{"compound": "amorphous Ti47N33O20 with one added Al atom", "system": "inserted into the largest voids, then relaxed, average over sites", "method": "RPBE on r2SCAN geometries", "remark": "the same calculation in r2SCAN missed its lab check; a learned potential made the glass; single hops understate the barrier to diffusion", "barrier of the easiest single hop [eV]": 1.06, "solution energy at the easiest hop's saddle (against bulk Al) [eV]": 1.46}
{"compound": "amorphous W2N with one added Zn atom", "system": "inserted into the largest voids, then relaxed, average over sites", "method": "RPBE on r2SCAN geometries", "remark": "the same calculation in r2SCAN missed its lab check; a learned potential made the glass; single hops understate the barrier to diffusion", "barrier of the easiest single hop [eV]": 1.34, "solution energy at the easiest hop's saddle (against bulk Zn) [eV]": 1.94}
{"compound": "amorphous Ru50Zr50 with one added Mo atom", "system": "inserted into the largest voids, then relaxed, average over sites", "method": "DFT (r2SCAN)", "remark": "this method missed its lab check; a learned potential made the glass; some hops end in hardly any well; other atoms move most in some hops; some hops don't start from their lowest state; single hops understate the barrier to diffusion", "barrier of the easiest single hop [eV]": 0.98}
{"compound": "amorphous Ti38B25N37 with one added Al atom", "system": "inserted into the largest voids, then relaxed, average over sites", "method": "PBEsol on r2SCAN geometries", "remark": "the same calculation in r2SCAN missed its lab check; a learned potential made the glass; some hops end in hardly any well; other atoms move most in some hops; single hops understate the barrier to diffusion", "barrier of the easiest single hop [eV]": 1.74, "solution energy at the easiest hop's saddle (against bulk Al) [eV]": 1.41}
{"compound": "amorphous Ru50Ta50 with one added Ru atom", "system": "inserted into the largest voids, then relaxed, average over sites", "method": "PBEsol on r2SCAN geometries", "remark": "the same calculation in r2SCAN missed its lab check; a learned potential made the glass; single hops understate the barrier to diffusion", "barrier of the easiest single hop [eV]": 1.12}
{"compound": "an extra Ga atom in amorphous Ti37Al27C36", "system": "relaxed from the largest voids, mean over sites", "method": "DFT (r2SCAN)", "remark": "this method missed its lab check; a learned potential made the glass; some hops don't start from their lowest state; single hops understate the barrier to diffusion", "barrier of the easiest single hop [eV]": 1.00, "solution energy at the easiest hop's saddle (against bulk Ga) [eV]": 1.37}
{"compound": "an extra W atom in amorphous Ru72B28", "system": "relaxed from the largest voids, mean over sites", "method": "DFT (r2SCAN)", "remark": "this method missed its lab check; a learned potential made the glass; single hops understate the barrier to diffusion", "barrier of the easiest single hop [eV]": 1.89}
{"compound": "amorphous TaC with one added Rh atom", "system": "inserted into the largest voids, then relaxed, average over sites", "method": "RPBE on r2SCAN geometries", "remark": "the same calculation in r2SCAN missed its lab check; a learned potential made the glass; the glass settled further at some sites; other atoms move most in some hops; single hops understate the barrier to diffusion", "barrier of the easiest single hop [eV]": 1.76, "solution energy at the easiest hop's saddle (against bulk Rh) [eV]": 0.85}
{"compound": "amorphous W4N with one added Si atom", "system": "inserted into the largest voids, then relaxed, average over sites", "method": "RPBE on r2SCAN geometries", "remark": "the same calculation in r2SCAN missed its lab check; a learned potential made the glass; some hops don't start from their lowest state; other atoms move most in some hops; single hops understate the barrier to diffusion", "barrier of the easiest single hop [eV]": 1.41, "solution energy at the easiest hop's saddle (against bulk Si) [eV]": 1.83}
{"compound": "amorphous Ti38B25N37 with one added Ag atom", "system": "inserted into the largest voids, then relaxed, average over sites", "method": "PBEsol on r2SCAN geometries", "remark": "the same calculation in r2SCAN missed its lab check; a learned potential made the glass; single hops understate the barrier to diffusion", "barrier of the easiest single hop [eV]": 1.29, "solution energy at the easiest hop's saddle (against bulk Ag) [eV]": 2.89}
{"compound": "amorphous W4N with one added Mo atom", "system": "inserted into the largest voids, then relaxed, average over sites", "method": "PBEsol on r2SCAN geometries", "remark": "the same calculation in r2SCAN missed its lab check; a learned potential made the glass; other atoms move most in some hops; single hops understate the barrier to diffusion", "barrier of the easiest single hop [eV]": 1.65, "solution energy at the easiest hop's saddle (against bulk Mo) [eV]": 2.45}
{"compound": "amorphous W2N with one added K atom", "system": "inserted into the largest voids, then relaxed, average over sites", "method": "DFT (r2SCAN)", "remark": "this method missed its lab check; a learned potential made the glass; single hops understate the barrier to diffusion", "barrier of the easiest single hop [eV]": 3.77, "solution energy at the easiest hop's saddle (against bulk K) [eV]": 5.15}
{"compound": "amorphous Ni55W45 with one added Ru atom", "system": "inserted into the largest voids, then relaxed, average over sites", "method": "PBEsol on r2SCAN geometries", "remark": "the same calculation in r2SCAN missed its lab check; a learned potential made the glass; single hops understate the barrier to diffusion", "barrier of the easiest single hop [eV]": 2.46}
{"compound": "amorphous TaC with one added Mo atom", "system": "inserted into the largest voids, then relaxed, average over sites", "method": "RPBE on r2SCAN geometries", "remark": "the same calculation in r2SCAN missed its lab check; a learned potential made the glass; a lower path may be missing; the glass settled further at some sites; single hops understate the barrier to diffusion", "barrier of the easiest single hop [eV]": 1.84, "solution energy at the easiest hop's saddle (against bulk Mo) [eV]": 1.40}
{"compound": "an extra Mo atom in amorphous Zr41Si11N48", "system": "relaxed from the largest voids, mean over sites", "method": "DFT (r2SCAN)", "remark": "this method missed its lab check; a learned potential made the glass; the electronic state varies in some hops; the glass settled further at some sites; single hops understate the barrier to diffusion", "barrier of the easiest single hop [eV]": 1.51, "solution energy at the easiest hop's saddle (against bulk Mo) [eV]": 2.80}
{"compound": "amorphous Ti47N33O20 with one added Ru atom", "system": "inserted into the largest voids, then relaxed, average over sites", "method": "DFT (r2SCAN)", "remark": "this method missed its lab check; a learned potential made the glass; single hops understate the barrier to diffusion", "barrier of the easiest single hop [eV]": 1.27, "solution energy at the easiest hop's saddle (against bulk Ru) [eV]": 2.87}
{"compound": "amorphous Ta50C25N25 with one added Mo atom", "system": "inserted into the largest voids, then relaxed, average over sites", "method": "DFT (r2SCAN)", "remark": "this method missed its lab check; a learned potential made the glass; the glass settled further at some sites; single hops understate the barrier to diffusion", "barrier of the easiest single hop [eV]": 2.42, "solution energy at the easiest hop's saddle (against bulk Mo) [eV]": 2.72}
{"compound": "an extra Ir atom in amorphous Cu50Zr50", "system": "relaxed from the largest voids, mean over sites", "method": "PBEsol on r2SCAN geometries", "remark": "the same calculation in r2SCAN missed its lab check; a learned potential made the glass; some hops end in hardly any well; other atoms move most in some hops; single hops understate the barrier to diffusion", "barrier of the easiest single hop [eV]": 0.55}
{"compound": "amorphous TiN with one added Au atom", "system": "inserted into the largest voids, then relaxed, average over sites", "method": "DFT (r2SCAN)", "remark": "this method missed its lab check; a learned potential made the glass; other atoms move most in some hops; some hops don't start from their lowest state; the glass settled further at some sites; single hops understate the barrier to diffusion", "barrier of the easiest single hop [eV]": 2.57, "solution energy at the easiest hop's saddle (against bulk Au) [eV]": 3.92}